DFT results

amorphous oxide of In and Ga in the atomic ratio 1:5, O atom (bonded to 1 In and 3 Ga at 1.86 to 2.32 Å), defect-free, melt-quenched sample 2 by LAK on r2SCAN geometries (remark: such values missed their lab check; a learned potential made the glass) => NQCC C_Q for ¹⁷O -2.57 MHz
amorphous InGaZnO4 (cooled at 270 K/ps), O atom (bonded to 2 In and 1 Zn at 1.96 to 2.10 Å), defect-free, quenched sample 8 by HSE06 on r2SCAN geometries (remark: such values missed their lab check; a learned potential made the glass) => NQCC C_Q for ¹⁷O 6.17 MHz
amorphous oxide of In and Zn in the atomic ratio 2:1, O atom (bonded to 3 In; 3.55 Å from the defect) at an O vacancy holding one H (charge +1; as H on metal; the missing O was bonded to 3 In; nearest metals In at 1.8 Å, In at 2.1 Å, In at 3.5 Å, In at 3.6 Å and In at 3.6 Å) by LAK on r2SCAN geometries (remark: such values missed their lab check; a learned potential made the glass; includes a lasting rearrangement of the glass; the sign means little, as η is near 1) => NQCC C_Q for ¹⁷O -4.46 MHz
amorphous In2O3, O atom (bonded to 4 In; to 3 In without the defect; 3.02 Å from the defect) at interstitial H (charge -1; as H on metal; nearest metals In at 1.9 Å, In at 2.0 Å, In at 2.9 Å, In at 3.1 Å and In at 3.1 Å) by HSE06 on r2SCAN geometries (remark: such values missed their lab check; a learned potential made the glass; usually not the lowest form at this charge) => NQCC C_Q for ¹⁷O -2.87 MHz
a-InGaZnO (In:Ga:Zn = 1:3:6), O atom (bonded to 1 Ga and 2 Zn; 2.94 Å from the defect) at an O vacancy (charge +2; the missing O was bonded to 2 Ga and 2 Zn; nearest metals Zn at 2.4 Å, Ga at 2.4 Å, Zn at 2.5 Å, Ga at 3.0 Å and Zn at 3.1 Å) by HSE06 on r2SCAN geometries (remark: such values missed their lab check; a learned potential made the glass) => NQCC C_Q for ¹⁷O 5.91 MHz
amorphous oxide of In and Zn in the atomic ratio 1:5, O atom (bonded to 2 In and 2 Zn; 3.14 Å from the defect) at interstitial H (charge -1; as a hydroxyl; nearest metals Zn at 2.4 Å, Zn at 2.5 Å, In at 2.6 Å, Zn at 2.7 Å and In at 2.9 Å) by HSE06 on r2SCAN geometries (remark: such values missed their lab check; a learned potential made the glass; it may ionize in a larger cell; metals trap two of the electrons, and in HSE06 such forms are almost never as stable as charge +1) => NQCC C_Q for ¹⁷O -2.59 MHz
amorphous oxide of Ga and Zn in the atomic ratio 5:1, O atom (bonded to 3 Ga; 2.73 Å from the defect) at interstitial H (charge +1; as a hydroxyl; nearest metals Ga at 2.3 Å, Ga at 2.4 Å, Ga at 2.5 Å, Ga at 2.5 Å and Ga at 3.1 Å) by LAK on r2SCAN geometries (remark: such values missed their lab check; a learned potential made the glass) => NQCC C_Q for ¹⁷O 5.73 MHz
amorphous In-Ga-Zn oxide (In:Ga:Zn = 1:3:2), O atom (of a hydroxyl; neighbours Ga at 1.92 Å (which has 5 O), In at 2.18 Å (5 O); H at 0.980 Å; 0.98 Å from the defect) at interstitial H (charge +1; as a hydroxyl; nearest metals Ga at 2.5 Å, In at 2.6 Å, Zn at 2.7 Å, Ga at 2.9 Å and Ga at 3.3 Å) by LAK on r2SCAN geometries (remark: such values missed their lab check; a learned potential made the glass) => NQCC C_Q for ¹⁷O 6.61 MHz, EFG tensor asymmetry 0.86
a-InGaZnO (In:Ga:Zn = 1:1:4), O atom (bonded to 2 In and 1 Zn; 3.00 Å from the defect) at an O vacancy (charge +2; the missing O was bonded to 1 In and 3 Zn; nearest metals In at 2.0 Å, Zn at 2.4 Å, Zn at 2.4 Å, Zn at 2.5 Å and Zn at 3.1 Å) by LAK on r2SCAN geometries (remark: such values missed their lab check; a learned potential made the glass) => NQCC C_Q for ¹⁷O 5.61 MHz
a-InGaZnO (In:Ga:Zn = 3:1:2), O atom (bonded to 3 In and 1 Zn at 2.08 to 2.26 Å), defect-free, melt-quenched sample 3 by r2SCAN with semicore states (remark: such values missed their lab check; a learned potential made the glass) => NQCC C_Q for ¹⁷O -2.73 MHz
amorphous In-Ga-Zn oxide (In:Ga:Zn = 5:1:6), O atom (of a hydroxyl; neighbours In at 2.23 Å (which has 6 O), Zn at 2.29 Å (4 O), In at 2.34 Å (6 O); H at 0.981 Å; 0.98 Å from the defect) at interstitial H (charge -1; as a hydroxyl; nearest metals In at 2.6 Å, In at 2.7 Å, In at 2.7 Å, Zn at 2.8 Å and Ga at 2.9 Å) by HSE06 on r2SCAN geometries (remark: such values missed their lab check; a learned potential made the glass; metals trap two of the electrons, and in HSE06 such forms are almost never as stable as charge +1; includes a lasting rearrangement of the glass) => NQCC C_Q for ¹⁷O -4.67 MHz, EFG tensor asymmetry 0.35
a-InGaZnO (In:Ga:Zn = 5:1:3), O atom (bonded to 3 In; 3.27 Å from the defect) at interstitial H (charge -1; as H on metal; nearest metals In at 2.0 Å, In at 2.1 Å, In at 2.3 Å, Zn at 2.8 Å and Ga at 3.4 Å) by r2SCAN meta-GGA (remark: such values missed their lab check; a learned potential made the glass; usually not the lowest form at this charge) => NQCC C_Q for ¹⁷O 4.88 MHz, EFG tensor asymmetry 0.20